TaRu2Ge, (100) film, about 8 Å thick (on the ordered crystal's own axes) / GGA-PBEsol / DOS near E_F (about ±0.2 eV) 0.871 states/eV per atom
AuSnBi2 [Pmmn], (100) surface, 3.9 Å film / r2SCAN+SOC (remark: doubtful) / DOS near E_F (about ±0.2 eV) 0.468 states/eV per atom
AgKF₆ [R3̄m], Cd_Ag, 1 out of 4 / r²SCAN (remark: doubtful: two programs disagree under PBEsol) / energy of substitution 0.39 eV
Mg₆SrGe₂ [P4/mmm], Si_Ge, 1 out of 8 / HSE / energy of substitution 0.37 eV
TiPd2Zn [I4/mmm], Cd substituting for Zn, 20% Cd / WC (remark: doubtful: the average over energy may be far from the value at the Fermi level itself, and can even change the other way) / DOS near E_F (about ±0.4 eV) 0.769 states/eV per atom
CuLi₅O₄ [C2/m] / SevenNet-0 (machine-learned potential) / formation energy per atom -1.57 eV/atom
nickel monosilicide (NiSi) [Pmmn], (100) face, film 8.8 angstroms in thickness / WC / DOS near E_F (about ±0.2 eV) 0.396 states/eV per atom
BaMg2P2 [I4/mmm], neutral Mg-on-P antisite, 45-atom cell, from the pure elements / GGA-PBEsol / formation enthalpy 3.63 eV
Ni₃Ru₂Cu₂Mo [Pmm2] / HSE / formation energy per atom 0.27 eV/atom
Hf₃Si₂ [P4/mbm], Y_Hf (6-fold site), 1 out of 18 / GGA-PBEsol / energy of substitution 0.68 eV
Zn₂YBaGe₂ [P6₃/mmc], Ag_Zn, 1 out of 12 / GGA-PBEsol / DOS near E_F (about ±0.4 eV) 0.519 states/eV per atom
Cu₃Ni₂Zr [Cmmm] / GGA-PBEsol / atomic volume 12.9 A^3/atom
PtPd₂Ge₂ [Cmc2₁], (010) face, film 20.4 angstroms in thickness / r2SCAN+SOC / DOS near E_F (about ±0.2 eV) 0.287 states/eV per atom
GaV₃N [Cmcm], Va_V⁰ (site 1 of 2), 30-site supercell / HISS / DOS near E_F (about ±0.4 eV) 0.419 states/eV per atom
NbSiSb [P4/nmm] / GGA-PBEsol / atomic volume 17.9 A^3/atom
In₂PdHf₆ [P6̄2m], Sn_In, 1 out of 6 / HSE / energy of substitution -0.72 eV
SnPb₃SSe₃ [P1], Va_Pb⁰ (site 3 of 3), 32-site supercell / HSE / calculated widest band gap in the vicinity of the Fermi level 0.667 eV / calculated occupied-unoccupied gap 0.667 eV
magnesium selenate (MgSeO₄) [I4̄], N_O, 1 out of 16 / TPSS / calculated occupied-unoccupied gap 1.382 eV
RhInF₆ [C2/m] / DD-RSH-CAM / calculated widest band gap in the vicinity of the Fermi level 7.775 eV / calculated occupied-unoccupied gap 7.775 eV
PbHg₂BeS₄ [P4̄2m] / SCAN / lowest photon energy hν with α ≥ 10 μm⁻¹ 1.760 eV / reflectivity R(λ = 589 nm) 27.45 % / index of refraction at 589 nm 3.142 / optical extinction coefficient at a wavelength of 589 nm 0.407 / index of refraction at 193 nm 1.976 / optical extinction coefficient at a wavelength of 193 nm 1.639
In₃Ni₃LuY₂ [Amm2] / optPBE-vdW (remark: doubtful: it includes the strain energy of another functional's geometry) / formation energy per atom -0.52 eV/atom
CoRh₅La₈ [I4̄], Ag_Rh (site 1 of 2), 1 out of 10 / r²SCAN / energy of substitution 1.04 eV
HgCd₅Se₆ [R3] / DD-RSH-CAM / calculated widest band gap in the vicinity of the Fermi level 1.572 eV / calculated occupied-unoccupied gap 1.572 eV
InCu₈Mg₃ [Cm], Li_Cu (site 1 of 4), 1 out of 24 / HSE (remark: doubtful: it includes the strain energy of another functional's geometry) / energy of substitution -0.10 eV
IrNa₂O₄ [C2/m], (001) face, film 5.2 angstroms in thickness / GGA-PBEsol / vacuum work function 4.25 eV
Hf₄Sb₂AsP [P3̄m1] / r²SCAN (remark: doubtful) / DOS near E_F (about ±0.4 eV) 0.245 states/eV per atom
Ga₄In₂Te₅Se, Va_Te⁰ (site 5 of 5) in a sheet, 36-site supercell / r²SCAN (remark: doubtful) / E_vac − E_VBM 5.35 eV
LaPdBi2 [P4/nmm] / SCAN+rVV10 (remark: doubtful: it includes the strain energy of another functional's geometry) / formation energy per atom -0.82 eV/atom
Ga₃RhSc₄, thin (110)-oriented layer, approximately 9 Å thick, with In on the outermost Ga sites / r²SCAN / vacuum work function 4.29 eV
MoWS₂Te₂, 2D sheet / HSE (remark: doubtful) / E_vac − E_VBM 4.72 eV
Cs₂NH₅ [Cm], Va_H⁰ (site 1 of 4), supercell size: 32 atoms, reference: pure elements / HSE / formation enthalpy 0.85 eV
Ba₄As₂Se [Fd3̄m] / PBEsol+D3(BJ) / directionally averaged hole effective mass (harmonic mean) 1.349 m_e